Compound  Space group  Case  Theory  Remark  Result
Bi2Ca2Sr2O  I4/mmm, tetragonal  -  HSE06 hybrid DFT  -  ΔH_f -1.66 eV/atom
(111)-oriented Al3Th2Si4 surface  Cmce, orthorhombic  -  r2SCAN meta-GGA  -  E_surf 1.05 J/m2
W2Mn3Ni3Li4O16  Cm, monoclinic  -  r²SCAN+U  -  ΔH_f -1.98 eV/atom
ordered Cd0.5Zn0.5S  P-4m2, tetragonal  -  r2SCAN meta-GGA  -  ρ 4.51 g/cm³; energy above the convex hull of competing phases 19 meV atom⁻¹; E_coh 2.98 eV/atom
ordered MgTe0.5Se0.5  R3m, rhombohedral  Si at the Te position  r²SCAN+rVV10, against HSE06's band edges  -  donor ionization energy 2.03 eV; acceptor charge transition level referenced to the VBM 1.72 eV; depth of the deepest CTL from the closest band edge 0.91 eV
Cu3LiS3  R-3, rhombohedral  -  r2SCAN meta-GGA  -  elastic shear modulus 15 GPa; elastic modulus 42 GPa
ZnHg2Te3  Cc, monoclinic  -  r²SCAN+rVV10  -  ρ 7.28 g/cm³; energy above the convex hull of competing phases 5 meV atom⁻¹; E_coh 2.06 eV/atom
Mo2Zn3O9  P21/m, monoclinic  -  evGW0  -  calculated energy band gap 5.92 eV
(001)-oriented Sn16Zn15OsAs24N8 surface  P1, triclinic  -  r2SCAN meta-GGA  -  E_surf 0.69 J/m2
BeSiAsP  Cc, monoclinic  Li at the Be position  a hydrogen-like model (on r²SCAN's band mass)  a hydrogen-like estimate  depth of the deepest CTL from the closest band edge 0.05 eV; acceptor charge transition level referenced to the VBM 0.05 eV
CaCuIn2  Cmcm  -  r2SCAN meta-GGA  -  ρ 6.26 g/cm³; energy above the convex hull of competing phases 39 meV atom⁻¹; E_coh 3.10 eV/atom; electronic DOS g(E_F) 0.28 per eV per atom
(023)-oriented Pd5Ge surface  C2/m, monoclinic  slab: large  the study of adsorption in HSE06 (starting from r²SCAN's structures)  -  hybrid-DFT (HSE06) adsorption energy for *S -1.413 eV